crystal & system & method & remark & (+4/+2) charge transition level above the a-In2O3 VBM [eV] \\
\hline
an O vacancy with added 2 H near the interface of amorphous HfO2 on amorphous In2O3 & 2.0 Å into the amorphous HfO2 from interface 1 & r2SCAN & one site in one model; one charge is only metastable; the passivant doesn't stay bonded at the defect; the same calculation in HSE06 missed its lab check & 2.16 \\